Computed values

ordered Cd₀.₅Zn₀.₅Br₂, 2D sheet, cell parameters taken from CdZnCl₄ by GGA-PBE -> valence band maximum below the vacuum level 6.8 eV
Sc₂FeAlO₆ (#225) by PET-OMat-S (machine-learned potential) (remark: without LO-TO splitting) -> highest optical phonon frequency at Γ 952 cm-1
HfZrSi₂O₈ (#21) by GGA-PBE -> first-shell Zr bond distance (max.) 2.188 Å
Hf4CN3 (C2/m), C2/m order with 42% unlike pairs by SCAN (remark: doubtful: it includes the strain energy of another functional's geometry) -> heat of formation -1.8 eV atom⁻¹
Au₄GaPb (#146), at p = 3 GPa by RPBE -> average DOS within approximately ±0.2 eV of the Fermi level 0.333 states/eV per atom
ordered Sb₂S₁.₅Te₁.₅ (#12), biaxially strained by +2% in the (001) plane by PBE+D3(BJ) -> strain energy 4.227 meV atom⁻¹, average of the two in-plane principal stresses (tension taken as positive) 1.150 GPa
W₂Mo₂Se₃Te₅ (#6) by PBE+D3(BJ) -> a-axis lattice constant 6.132 Å, unit cell dimension b 3.396 Å, lattice parameter c 13.09 Å, D_calc 8.747 g/cm³, mean nearest-neighbour distance 2.655 Å, lattice parameter β (conventional cell) 92.19 °
TiNbCoAl5 (P4/mmm) by GGA-PBE -> heat of formation -0.3 eV atom⁻¹